Simulation summary

PET-OMAD-S (machine-learned potential) predicts that ordered Ga1.5Al0.5BN3 (P3m1) (remark: doubtful: it includes the strain energy of another functional's geometry) has an energy of formation of -0.16 eV per atom.
vdW-DF gives Pb2BiTaO6 (Amm2) a computed smallest direct gap of 2.118 eV.
SevenNet-l3i5 (machine-learned potential) gives anti-K2NiF4-type Ba4As2O (+2.4% biaxial strain parallel to (100)) a volume of 35.1 Å³ per atom.
r2SCAN predicts that Mn2FeO3 (P-3m1) has a computed band gap of 0.00 eV.